Formula	Symmetry	Method	Result
AlGeTi	P4/nmm, no. 129	r²SCAN	interband ε2 (3 eV) 24; interband ε2 (5 eV) 17
BaInNi2	R-3m, no. 166	r²SCAN	interband ε2 (3 eV) 7.0; interband ε2 (5 eV) 3.8
Hf3MgNi8	R3m, no. 160	r²SCAN	interband ε2 (0.5 eV) 104; interband ε2 (0.75 eV) 49; interband ε2 (1 eV) 49; interband ε2 (1.25 eV) 51; interband ε2 (1.5 eV) 46; interband ε2 (2 eV) 24
Mn5Si	P4/mmm, no. 123	r²SCAN	interband ε2 (0.5 eV) 49; interband ε2 (0.75 eV) 35; interband ε2 (1 eV) 26; interband ε2 (1.25 eV) 25; interband ε2 (1.5 eV) 22; interband ε2 (2 eV) 18
Ba2Pd3Sn4Zn	P-4m2, no. 115	r²SCAN	interband ε2 (3 eV) 5.7; interband ε2 (5 eV) 6.6
Ga9Ni13	C2/m, no. 12	r²SCAN	interband ε2 (0.5 eV) 103; interband ε2 (0.75 eV) 67; interband ε2 (1 eV) 49; interband ε2 (1.25 eV) 33; interband ε2 (1.5 eV) 23; interband ε2 (2 eV) 12
ScPdAuAl	F-43m	r²SCAN	interband ε2 (3 eV) 7.0; interband ε2 (5 eV) 8.4
AgOScY2	P4/mmm, no. 123	r²SCAN	interband ε2 (3 eV) 6.7; interband ε2 (5 eV) 5.9
Sr2Cu3ZnGe4	P-4m2	r²SCAN	interband ε2 (0.5 eV) 66; interband ε2 (0.75 eV) 32; interband ε2 (1 eV) 22; interband ε2 (1.25 eV) 18; interband ε2 (1.5 eV) 13; interband ε2 (2 eV) 6.6
Ga4IrNi2Sr	R-3m, no. 166	r²SCAN	interband ε2 (3 eV) 7.5; interband ε2 (5 eV) 7.7
Zr3Co	Pnma	r²SCAN	interband ε2 (0.5 eV) 91; interband ε2 (0.75 eV) 64; interband ε2 (1 eV) 51; interband ε2 (1.25 eV) 40; interband ε2 (1.5 eV) 34; interband ε2 (2 eV) 24
Nb2NiSe5	Cmcm, no. 63	r2SCAN+rVV10	interband ε2 (0.5 eV) 16; interband ε2 (0.75 eV) 13; interband ε2 (1 eV) 8.9; interband ε2 (1.25 eV) 10; interband ε2 (1.5 eV) 12; interband ε2 (2 eV) 11
AgNbSe2	P63/mmc, no. 194	r²SCAN	interband ε2 (0.5 eV) 0.13; interband ε2 (0.75 eV) 7.6; interband ε2 (1 eV) 11; interband ε2 (1.25 eV) 12; interband ε2 (1.5 eV) 12; interband ε2 (2 eV) 7.4
AuCaLaRh	Amm2, no. 38	r²SCAN	interband ε2 (3 eV) 11; interband ε2 (5 eV) 5.7
AlRh3Sc2	Cmmm, no. 65	r²SCAN	interband ε2 (3 eV) 8.6; interband ε2 (5 eV) 15
Ca4GaMg3	P4/mmm, no. 123	r²SCAN	interband ε2 (0.5 eV) 70; interband ε2 (0.75 eV) 19; interband ε2 (1 eV) 9.4; interband ε2 (1.25 eV) 8.5; interband ε2 (1.5 eV) 13; interband ε2 (2 eV) 9.4